First-principles data

Q: What does MACE-MPA-0 (machine-learned potential) give for the cubic Ag-Y compound AgY(110) surface (#221) (12.7 Å thick)?
A: The specific surface energy is 0.95 J m⁻².

Task: estimate the PW91 result for the (110) surface of NbN (I41md) (5.1 Å film) (remark: doubtful: it includes the strain energy of another functional's geometry).
Answer: specific surface energy 2.72 J m⁻²

Q: What does LDA give for the (110) surface of zinc-blende TiC (F-43m) (8.3 Å film) (remark: doubtful: it includes the strain energy of another functional's geometry)?
A: The specific surface energy is 2.21 J m⁻².
Experimentally, TiC (Fm-3m) has a mean surface energy of 1.19 J/m² (face).

Task: estimate the LDA result for the trigonal InGaAsSb(11$\bar{2}$0) surface (#156) (4.3 Å thick).
Answer: specific surface energy 0.40 J m⁻²

Task: estimate the RPBE+D3 result for the rutile SnO$_2$(100) surface (12.1 Å thick).
Answer: specific surface energy 1.23 J m⁻²

Task: estimate the RPBE result for the rhombohedral ordered Ga$_{0.5}$Al$_{0.5}$P(11$\bar{2}$0) surface (#160) (5.8 Å thick) (remark: doubtful: it includes the strain energy of another functional's geometry).
Answer: specific surface energy 0.80 J m⁻²

Task: estimate the PBEsol result for the monoclinic ordered AlAs$_{0.25}$Sb$_{0.75}$(010) surface (#8) (10.7 Å thick).
Answer: specific surface energy 0.64 J m⁻²

Q: What does PBE+D3 give for the (11-20) surface of NaBiS2 (R-3m) (4.0 Å film)?
A: The specific surface energy is 0.51 J m⁻².

Task: estimate the PET-OMat-S (machine-learned potential) result for the (11$\bar{2}$0) facet of trigonal AlGa$_2$As$_3$ (aluminum gallium arsenide) (#156) (4.0 Å thick).
Answer: specific surface energy 0.49 J m⁻²

Task: estimate the PET-OMAD-S (machine-learned potential) result for the wurtzite InP(10$\bar{1}$0) surface (#186) (10.8 Å thick).
Answer: specific surface energy 0.61 J m⁻²
As measured, InP (F-43m) has a surface energy of 0.86 J/m² (single crystal, (110) face, indentation bend fracture).

Q: What does PET-MAD-S 1.6 (machine-learned potential) give for the tetragonal SiSe$_2$(110) surface (#122) (10.6 Å thick)?
A: The specific surface energy is 0.54 J m⁻².

Task: estimate the PBEsol result for the (001) facet of monoclinic FeCoSi$_4$ (iron cobalt silicide) (#12) (6.4 Å thick) (remark: doubtful: the reference from which the result counts may be unsound).
Answer: specific surface energy 2.28 J m⁻²

Q: What does PET-OMAD-S (machine-learned potential) give for the trigonal InAlAsSb(11$\bar{2}$0) surface (#156) (13.0 Å thick)?
A: The specific surface energy is 0.50 J m⁻².

Task: estimate the PBEsol+D3 result for the rhombohedral KO$_3$Br(11$\bar{2}$0) surface (#160) (14.8 Å thick) (remark: doubtful: it includes the strain energy of another functional's geometry).
Answer: specific surface energy 0.38 J m⁻²

Q: What does PBE give for the rhombohedral Mo-Re compound MoRe(10$\bar{1}$0) surface (#166) (5.6 Å thick)?
A: The specific surface energy is 2.85 J m⁻².

Task: estimate the PBE result for the (100) surface of PdNiB (Pmn21) (4.6 Å film).
Answer: specific surface energy 2.05 J m⁻²